First-principles data

Compound  Space group  System  Theory  Lattice constant c [Å]  Density [g/cm³]  Mean distance to the nearest neighbour [Å]  Shortest distance from O to its first shell of neighbours [Å]  Longest distance from O to its first shell of neighbours [Å]  Mean transverse strain [%]
K2TaNbO6  P4/mmm  +4.5% uniaxial strain along [100]  LDA  7.857  5.835  2.146  1.964  2.065  -0.612